Computed values

HSE run on Ca2OCl2 in P21/c finished: computed least direct gap = 5.78 eV
HSEsol run on LiZnAlAs2 in #115 finished: computed least direct gap = 1.79 eV, computed band gap with spin-orbit coupling = 1.69 eV, density = 4.32 g/cm³, energy above competing phases = 37 meV/atom
r2SCAN, with independent particles run on NaY3Se4 in Pm-3m finished: film's extinction coefficient k at 248 nm = 1.46, film's refractive index n at 248 nm = 2.63
HSE run on Ag3PSe4 in #215 finished: net magnetic moment = 0.0 μB/atom
r²SCAN run on Mg3TiNi2 in Fd-3m finished: spin polarisation of the current, negative for the minority spin = 0.00 %, lowest plasma frequency of any direction = 2.65 eV, highest plasma frequency of any direction = 2.65 eV, resistivity times mean free path = 22.9 10⁻¹⁶ Ω m², resistivity times mean free path, along the best axis = 22.9 10⁻¹⁶ Ω m², resistivity times mean free path, along the worst axis = 22.9 10⁻¹⁶ Ω m²
anisotropic Eliashberg theory in r2SCAN run on MgZr3P4 in #221 finished: superconducting temperature by anisotropic Eliashberg theory in r2SCAN = 2.1 K
r2SCAN+rVV10 run on Rb3CuO2F2 in #51 finished: volume = 22 Å³/atom
r²SCAN run on Cd2TeO5 in #63 finished: density = 6.19 g/cm³, energy above competing phases = 51 meV/atom, cohesive energy = 3.54 eV/atom
r²SCAN run on Zr3NbNi2N in #227 finished: computed band gap = 0.0 eV
r²SCAN run on RbAg3Au2 in #191 finished: energy above competing phases = 46 meV/atom, states at Fermi level = 0.21 per eV per atom
r²SCAN run on YB in #166 finished: phonon-limited resistivity at 300 K along the best direction in r2SCAN = 37.87 μΩ cm, ratio of the highest to the lowest resistivity by direction in r2SCAN = 1.54, phonon-limited resistivity at 77 K by Ziman's formula in r2SCAN = 5.58 μΩ cm, rise of the phonon-limited resistivity with temperature at 300 K in r2SCAN = 0.398 % per K, Drude lifetime of the electrons at 300 K in r2SCAN = 6.6 fs, plasma energy in r2SCAN = 4.16 eV
r²SCAN run on Cu2SiP2 in #122, (110) surface plane finished: surface energy = 0.7 J/m2